HISS gives orthorhombic CoNiGeSi in Pmc2₁ (cell parameters taken from PdNiGeSi) a DOS within ~0.2 eV of E_F of 0.228 states/eV per atom.
SOGGA predicts that hexagonal YAu₂Zn₃ in P6/mmm (cell parameters taken from YNi₂Zn₃) has a DOS within ~0.2 eV of E_F of 0.408 states/eV per atom.
LDA predicts that tetragonal ZrNbV₂Ge₂ in P4mm has a DOS within ~0.2 eV of E_F of 0.447 states/eV per atom.
HSE06 gives tetragonal Ga₃PAs₂ in I4/mmm a DOS within ~0.2 eV of E_F of 0.433 states/eV per atom.
r2SCAN+D3(BJ) predicts that tetragonal Zr₃RuCd₂ in P4/mmm has a DOS within ~0.2 eV of E_F of 0.732 states/eV per atom.
PBEsol+SOC gives Mg5PdAl in P4/mmm a DOS within ~0.2 eV of E_F of 0.335 states/eV per atom.
LDA gives tetragonal IrPt₃ in P4/mmm (remark: doubtful) a DOS within ~0.2 eV of E_F of 1.506 states/eV per atom.
LDA predicts that cubic TiPdNiSn in F-43m has a DOS within ~0.2 eV of E_F of 0.642 states/eV per atom, a Fermi velocity averaged over the Fermi surface of 3.159 10⁵ m/s, a single-crystal elastic constant C11 of 178.2 GPa, a single-crystal elastic constant C12 of 185.9 GPa and a single-crystal elastic constant C44 of 63.42 GPa.